DFT results

r2SCAN run on Hf₂NiZn in Fm3̄m finished: calculated bandgap = 0.00 eV
GW (G0W0 from r²SCAN) run on CsKS₃ in Cmc2₁ finished: calculated bandgap = 3.49 eV
r2SCAN run on KBiTi2O6 in Pmma finished: calculated bandgap = 3.11 eV [experiment: K0.5Bi0.5TiO3 (alloy, P4mm): optical gap 3.01 eV (ceramic, direct, UV-visible)]
r2SCAN run on Be₃(BO₃)F₃ in Cmc2₁ finished: calculated bandgap = 7.51 eV
r2SCAN run on BaHg₂In in Fm3̄m finished: calculated bandgap = 0.00 eV
HSE06 run on Zn₃H₂Cl₄ in C2 finished: calculated bandgap = 5.60 eV
HSE06 run on MgVS₂ in R3̄m finished: calculated bandgap = 3.06 eV
HSE06 run on LiMnP in P4/nmm finished: calculated bandgap = 1.34 eV
HSE06 run on Pb₂HgF₆ in P6̄2m finished: calculated bandgap = 3.73 eV
r2SCAN run on RbAgZnBr₄ in I4̄ finished: calculated bandgap = 3.12 eV
DD-r²SCANH with spin-orbit coupling run on Al4BAs5 in I-4 finished: calculated bandgap = 1.96 eV
r²SCAN+rVV10 run on RbNaPb₂Se₃ in C2 finished: calculated bandgap = 1.60 eV